Simulation summary

B2PN (P4/mmm) by MACE-MPA-0 (machine-learned potential) (remark: doubtful: the cell and its end members may not have kept one structure) => E_mix (ref. BP and BN, both Fm-3m) 553.9 meV per atom
cubic B4 N1 P3 (Pm-3m, No. 221) by GFN1-xTB (tight binding) (remark: doubtful: the cell and its end members may not have kept one structure) => E_mix (ref. BP and BN, both Fm-3m) 217.8 meV per atom